amorphous In-Ga oxide (In:Ga = 1:1), In atom (bonded to 5 O and 1 H; to 6 O without the defect; 1.97 Å from the defect) at an O vacancy holding two H (charge 0; as two H on metals; the missing O was bonded to 1 In and 2 Ga; nearest metals Ga at 1.8 Å, In at 2.1 Å, Ga at 2.9 Å, Ga at 3.0 Å and Ga at 3.3 Å); HSE06 on r²SCAN geometries (remark: such values missed their lab check, which had only other elements; a learned potential made the glass; includes a lasting rearrangement of the glass; the sign means little, as η is near 1); ¹¹⁵In NMR quadrupolar coupling parameter C_Q: -217 MHz